Calculated properties

- Sr2Au3AgAl4 (space group C222, no. 21), substitutional cadmium on the aluminum site (Cd_Al) (site 3 of 3), 1 in 12: HSE06 hybrid DFT energy of substitution 0.35 eV
- Sc3Mn2IrSnGe2 (space group Amm2, no. 38): vdW-DF-cx average DOS within approximately ±0.4 eV of the Fermi level 0.729 states/eV per atom, spin polarization near the Fermi level -27.60 %, largest atomic spin magnetic moment 3.300 Bohr magnetons
- Co4Pt (space group I4/m, no. 87), (110) surface plane, 8.0 Å film: r2SCAN meta-GGA net magnetic moment μ 1.65 μ_B/atom
- Ca2MgSbBi (space group Cmc2_1, no. 36), (100) surface plane, 9.4 Å film: r2SCAN meta-GGA electron affinity (EA) 3.22 eV
- HfZrTiNi4As2P2 (space group Pm, no. 6): SevenNet-0 (machine-learned potential) heat of formation -0.90 eV atom⁻¹
- Ru4Co5 (space group I4/mmm, no. 139): PBEsol+DMFT largest screened d-shell local moment in the paramagnetic phase 0.752 Bohr magnetons, maximum short-time (τ = 0) d-shell moment 1.642 Bohr magnetons, effective mass enhancement 1.791
- Hf3Co4Ge4 (space group C2/m): r2SCAN+SOC average DOS within approximately ±0.4 eV of the Fermi level 0.627 states/eV per atom
- Ti5VC2N4 (space group Cm), W substituting for Ti (site 4 of 5), 1 in 15: HSE06 hybrid DFT (remark: doubtful: it includes the strain energy of another functional's geometry) energy of substitution 3.96 eV
- Hg2Zn3S4Se (space group Cm, no. 8), (010) surface plane, 5.9 Å film: BEEF-vdW electron affinity (EA) 4.47 eV
- K3PdH5 (space group P4/mbm, no. 127), neutral palladium-site vacancy (V_Pd), 36-atom cell, from the pure elements: r2SCAN meta-GGA formation enthalpy 3.62 eV
- barium azide (BaN6) (space group P2_1/m, no. 11), (010) surface plane, 4.3 Å film: PET-OMAD-S (machine-learned potential) surface energy per unit area 0.21 J/m2
- Sc3Zn4Al2 (space group C2/m, no. 12), (001) surface plane, 21.8 Å film: HSE06 hybrid DFT (remark: doubtful: it includes the strain energy of another functional's geometry) surface energy per unit area 1.24 J/m2
- CaCoNiGe2 (space group I-4m2), (100) surface, 7.9 Å film: r2SCAN meta-GGA theoretical electronic band gap 0.00 eV
- Mg2SeI2, substitutional tellurium on the selenium site (Te_Se) in a sheet, 1 in 9: r2SCAN meta-GGA lattice parameter a 4.059 Å, thickness d from the bottommost to the topmost atom 6.598 Å, average distance from the impurity site to the 6 nearest atoms 2.917 Å, relative change in area per atom 0.891 %
- Y4Ru2Ag, (0001) surface slab, about 8 Å thick (on the ordered crystal's own axes), with Gd for the outermost Y: HSE06 hybrid DFT electron work function 2.57 eV
- ScTi3 (space group P6_3/mmc, no. 194), neutral titanium self-interstitial (Ti_i), 24-atom cell, Ti-rich: DFT (PBEsol) formation enthalpy 2.17 eV
- InGeTe3 (space group P-31m, no. 162), 2D form, 1 layer: r2SCAN+D3(BJ) mean nearest-neighbour distance 2.629 Å, thickness d from the bottommost to the topmost atom 3.801 Å, lattice parameter a 7.145 Å
- Ir4Al, (100) surface slab, about 9 Å thick ({310} on the underlying cubic axes): DFT (PBEsol) average DOS within approximately ±0.2 eV of the Fermi level 0.904 states/eV per atom
- Cr2Mn3Al (space group P4/mmm): DFT (PBEsol) lowest zone-centre optic mode frequency (negative when imaginary) 96.16 1/cm
- Hf5NbFe4 (space group P4/mmm, no. 123), (110) surface plane, 8.8 Å film: TM electron work function 4.32 eV
- Y3Sc2InN6 (space group Cmmm), (010) surface, 7.1 Å film: r2SCAN meta-GGA surface energy per unit area 1.17 J/m2
- ScSbO4 (space group C2/c): DD-RSH-CAM theoretical largest energy gap near the Fermi level 5.528 eV, theoretical ε(lowest unoccupied) − ε(highest occupied) 5.528 eV
- PdCo7Si2Ge2 (space group Pm, no. 6), neutral cobalt-site vacancy (V_Co) (site 5 of 7), 24-atom cell: HSE06 hybrid DFT average DOS within approximately ±0.4 eV of the Fermi level 0.218 states/eV per atom, spin polarization near the Fermi level 7.01 %, M_tot per cell 17.05 Bohr magnetons, largest atomic spin magnetic moment 1.800 Bohr magnetons
- In2Ga2PSb3 (space group P3m1, no. 156), neutral phosphorus on the indium site (P_In) (next to 4 Sb), 32-atom cell: r2SCAN meta-GGA mean outward displacement of first-shell atoms from the defect site -0.054 Å, largest displacement of a host atom 0.077 Å
- Ga2Al2BAs5 (space group R3m, no. 160), (11-20) surface plane, 7.8 Å film: r2SCAN meta-GGA electron affinity (EA) 4.13 eV
- Sr2SnI6 (space group C2/m, no. 12): HSE06+D3 theoretical electronic band gap 3.05 eV
- Sr2YCu3O6 (space group P4/mmm, no. 123), (101) surface plane, 7.1 Å film: BEEF-vdW average DOS within approximately ±0.2 eV of the Fermi level 0.396 states/eV per atom
- HfPd2Ag (space group P4/mmm, no. 123), (110) surface plane, 12.0 Å film: DFT-LDA average DOS within approximately ±0.2 eV of the Fermi level 0.413 states/eV per atom
- Ti2RuB2 (space group P4/mbm), (100) surface, 8.7 Å film: r2SCAN+rVV10 electron work function 3.93 eV
- GaSiSn2Bi2 (space group Pm, no. 6): DFT (PBEsol) theoretical electronic band gap 0.00 eV
- Zr2MnCu (space group P4/mmm, no. 123), (110) surface plane, 9.0 Å film: TASK average DOS within approximately ±0.2 eV of the Fermi level 0.849 states/eV per atom
- Mg3BN3 (space group P4/mmm), (110) surface, 10.9 Å film: DFT-LDA (remark: doubtful: it includes the strain energy of another functional's geometry) surface energy per unit area 0.94 J/m2